First-principles data

An O atom (neighbours In at 2.07 Å (which has 4 O), In at 2.22 Å (5 O), In at 2.25 Å (6 O), In at 2.35 Å (6 O); 2.72 Å from the defect) at an O vacancy (charge +1; the missing O was bonded to 3 In; nearest metals In at 2.1 Å, In at 2.1 Å, In at 2.1 Å, Ga at 3.5 Å and In at 3.8 Å) in amorphous oxide with a metal composition of In:Ga:Zn = 3:1:1 was studied in r²SCAN (remark: not checked against measurements; a learned potential made the glass; this form is never the stable one in HSE06), where its isotropic ¹⁷O hyperfine coupling equals -63.2 MHz, its principal ¹⁷O hyperfine value (smallest in size) equals -47.8 MHz, its principal ¹⁷O hyperfine value (middle in size) equals -49.0 MHz and its principal ¹⁷O hyperfine value (largest in size) equals -92.9 MHz.
Within rev-vdW-DF2//r2SCAN+rVV10, the etch step (*Ge)2SiF2 → the surface without it + SiF2(g) (SiF2 leaving; once the site has reacted with 1 F2; Ge in place of two of the site's Si neighbours) on Si(100) 2×1 with both atoms of every dimer bearing one F (1.18 nm² surface cell) (remark: not checked against measurements) is found to have a reaction energy (to the adsorbed products, before desorption) of 1.76 eV.
the gas-phase oxidative addition Ru(C2H5)Cp(CO) + HCl → RuH(C2H5)CpCl(CO) was studied in ωB97X-D3(BJ) (remark: a species has a lower, rearranged form), where its Cl-H distance (broken bond, in the product) equals 2.42 Å, its Cl-H Mayer bond order (broken bond, in the product) equals 0.00, its Ru-Cl distance (new bond in the product) equals 2.37 Å, its Ru-Cl Mayer bond order (new bond in the product) equals 0.86, its Ru-H distance (new bond in the product) equals 1.57 Å and its Ru-H Mayer bond order (new bond in the product) equals 0.77.
A surface Al atom (bonded to 6 Ru and 4 Al, and to Al of the adsorbate; 0.1 Å below the adsorbate-free surface's top heavy atom) beside intact adsorbed AlMe2Cl on bare RuAl(110) (coverage 1.00 per nm²) was studied in RPBE ΔSCF on r2SCAN+rVV10 geometries (remark: its lab check passed, but had no case like this; its calibration, in a metal, may not carry over; at best metastable, as a reacted form is lower), where its core-level Al 2p3/2 binding energy (from the Fermi level, calibrated to one measured line) equals 71.83 eV.
the gas-phase DI channel e⁻ + InBr3(CO) → 2e⁻ + InBr2(CO)⁺ + Br was studied in CCSD(T)//ωB97X-D3(BJ) (remark: not checked against measurements), where its thermochemical threshold energy at 0 K equals 10.73 eV.
EtSH adsorbed on a free monolayer of MoS2 (adsorbed without dissociation, 0.72/nm²) was studied in r2SCAN+rVV10, where its deformation energy of the surface equals 0.00 eV, its deformation energy of the adsorbate equals 0.00 eV, its interaction energy of the deformed adsorbate and surface equals -0.33 eV and its nonlocal dispersion term of the adsorption energy equals -0.23 eV.
Within r2SCAN+rVV10, the etch step *HfF2 + HF(g) → *HfF2-F + H (on 1 O) (HF splitting its H-F bond) on fluorinated monoclinic HfO2(001), with 7.6 bridging F per nm² (1.06 nm² cell) (remark: the surface is metastable, as it has a lower form) is found to have a length of the new Hf-F bond in the product of 1.92 Å.
Within r2SCAN with spin–orbit coupling + Boltzmann transport with a constant mean free path, Li2IrGa (F-43m) (r2SCAN structure) (remark: the same calculation in r2SCAN missed its lab check; the mean Hall coefficient's sign depends on the scattering that is assumed) is found to have an ordinary weak-field Hall coefficient at 295 K (negative if electron-like) of -0.663 ×10⁻¹⁰ m³/C.
an SnS-type monolayer of GeSe (at -1% biaxial strain, relaxed from a polar start) was studied in PBEsol (remark: not checked against measurements), where its lattice constant along the armchair axis equals 4.030 Å, its lattice constant along the zigzag axis equals 3.904 Å, its thickness between its outer atomic planes equals 2.66 Å, its polar displacement of the metals along the armchair axis equals 0.211 Å, its in-plane 2D polarization equals 266 pC/m and its effective charge of a metal atom over its polar displacement equals 6.2 e.
wurtzite-type AlN with magnesium substituted on 4.17% and silicon on 4.17% of the cation sites (fully relaxed Al44Mg2Si2N48 supercell, one special quasi-random structure) was studied in r²SCAN (remark: the same calculation in r2SCAN+rVV10 missed its lab check), where its electromechanical coupling kt² equals 6.4 %.
Within ωB97X-D3(BJ), gaseous Ge(SiMe3)Cl3 (name: trichloro(trimethylsilyl)germane) is found to have a Hirshfeld charge on the Ge atom of 0.31 e, a Hirshfeld charge on the trimethylsilyl ligand of 0.18 e and a Hirshfeld charge on each Cl atom of -0.16 e.
Within r2SCAN+rVV10, a gain peak (mostly the rock of CH3 bonded to N) in the infrared difference spectrum (after less before, reacting groups only, field normal to the surface, 20 cm-1 line width) of the step O-H* + HfCp(NMe2)3 → O-Hf(C5H5)(NMe2)2* + HNMe2 on α-cristobalite SiO2(101) surface with 4.9 single silanol groups per nm² (cell area 1.6 nm²) (remark: not checked against measurements; the product may have lower forms) is found to have an infrared intensity gained (per cell, as that of one line of the same height) of 8.3 km/mol.
A C atom (bonded to 3 H and O; one of 4 alike) of intact adsorbed Hf(OMe)4 on Ru(0001)-p(2×2)-O (θ = 1/4, hcp sites) (surface concentration Γ = 0.99 nm⁻²) was studied in r2SCAN+rVV10, where its shortest bond length C-H equals 1.09 Å, its longest bond length C-H equals 1.10 Å, its bond length C-O equals 1.40 Å and its height above the adsorbate-free surface's top heavy atom equals 2.4 Å.
Within rev-vdW-DF2, Ti(cyclo[CCHCHCHCH])(N(CH3)2)3 adsorbed on Al-terminated Al3Ti(110) (remark: this method missed its lab check) is found to have a formation energy (against Ti(s), CH4(g), NH3(g) and H2(g)) of 8.43 eV.
An O atom (neighbours Zn at 1.98 Å (which has 4 O), In at 2.04 Å (4 O), In at 2.16 Å (5 O), Zn at 2.17 Å (5 O)) in amorphous In-Ga-Zn oxide (In:Ga:Zn = 2:1:2) (defect-free, quenched sample 1, rearranged to a lower form, 1 eV broadening, energy scale calibrated to ZnO's measured peak) was studied in r2SCAN with a full core hole (remark: such values missed their lab check; a learned potential made the glass), where its onset of the O K-edge absorption (where the cross-section reaches 0.25 Mb) equals 531.55 eV, its centroid of the O K-edge absorption (over 528 to 548 eV) equals 538.49 eV, its peak energy of the O K-edge absorption (1st of 3 peaks) equals 533.2 eV, its peak energy of the O K-edge absorption (2nd of 3 peaks) equals 535.6 eV and its peak energy of the O K-edge absorption (3rd of 3 peaks) equals 539.2 eV.
Within ωB97M-V//ωB97X-D3(BJ), gaseous Ta(OEt)4 (name: tetraethoxotantalum) is found to have a Ta 5d share of the extra electron's orbital in the relaxed anion of 63 %, a Ta 6s share of the extra electron's orbital in the relaxed anion of 33 % and a root-mean-square radius of the extra electron's orbital in the relaxed anion of 1.8 Å.
A surface Ga atom (bonded to 3 O, and to Cl of the adsorbate; 1.3 Å below the adsorbate-free surface's top heavy atom) beside reacted Si2Cl6 (split into Cl5Si2 (on O) and Cl (on Ga)) on a-InGaZnO4 functionalized with OH at 6.9 groups/nm² (surface concentration Γ = 0.86 nm⁻²) was studied in r2SCAN on r2SCAN+rVV10 geometries (remark: one small patch, and a learned potential made the glass; the surface is metastable, as it has a lower form; other products may be lower), where its Bader charge of Ga (ground state) equals 1.82 e and its Bader charge of Ga (with the core hole, counting its charge) equals 2.19 e.
Within HSE06 on r2SCAN+rVV10 geometries, substitutional Ga on the Al site at the 180° domain wall lying in the (11-20) plane of wurtzite AlN (inversion domain boundary of armchair type, q = 0, areal defect density 1/(107 Å²)) (remark: not checked against measurements) is found to have a binding energy to the wall (positive if they attract) of 0.002 eV and a size of its energy difference between the two domains of 0.000 eV.
Within ωB97M-V//ωB97X-D3(BJ), the gas-phase dissociative electron attachment e⁻ + ZrCl3(OEt) → ZrCl2(OEt) + Cl⁻ (remark: not checked against measurements) is found to have a thermochemical threshold energy at 0 K of 1.40 eV.
Rh(211): cyclo[CCH(O)CH2CH2CCHCHCH]* → cyclo[C(O)CCHCHCHCCH2CH2]* + H* was studied in r2SCAN+rVV10//rev-vdW-DF2 (remark: the same calculation in rev-vdW-DF2 missed its lab check; the slab's lower magnetic state isn't used), where its activation barrier from the adsorbed reactant equals 0.56 eV.
A Ga atom (bonded to 4 O; 3.51 Å from the defect) at interstitial H (charge +1; as a hydroxyl; nearest metals Ga at 2.4 Å, Ga at 2.5 Å, Ga at 2.8 Å, Ga at 3.3 Å and Ga at 3.3 Å) in amorphous form of Ga2O3 was studied in HSE06 on r2SCAN geometries (remark: such values missed their lab check; a learned potential made the glass; includes a lasting rearrangement of the glass), where its quadrupole coupling C_Q of ⁷¹Ga equals -19.5 MHz.
polar orthorhombic (Pca21) ZrO2 with Si on 3.12% of the cation sites (stress-free, one quasi-random Zr31SiO64 cell, uniform polarization reversal through the tetragonal structure) was studied in r2SCAN+rVV10 (remark: not checked against measurements; the path passes a structure below both polar states), where its switching barrier equals 8.8 meV per formula unit.
near-interface O vacancy in Al2O3/Al0.25Ga0.75N(0001) (depth 1.1 Å in a-Al2O3 from interface 2 with the N face (000-1) of Al0.25Ga0.75N, site with 3 Al neighbours) was studied in HSE06 (remark: one site in one model; the defect moves or rebonds away from this site), where its net spin moment (charge state -1) equals 1 μB, its shortest distance across the vacancy, Al-Al (charge state -1) equals 2.99 Å and its largest Hirshfeld spin of one atom, on Ga (charge state -1) equals 0.27 μB.
An O atom (bonded to 2 Ga and 2 Zn; to 2 Ga and 1 Zn without the defect; 3.08 Å from the defect) at an O vacancy (charge +2; the missing O was bonded to 1 In and 2 Ga; nearest metals Ga at 2.2 Å, In at 2.6 Å, Ga at 3.0 Å, Zn at 3.4 Å and In at 3.5 Å) in amorphous oxide with a metal composition of In:Ga:Zn = 1:3:2 was studied in r²SCAN (remark: such values missed their lab check; a learned potential made the glass; includes a lasting rearrangement of the glass), where its quadrupole coupling C_Q of ¹⁷O equals 4.50 MHz and its field-gradient asymmetry η equals 0.84.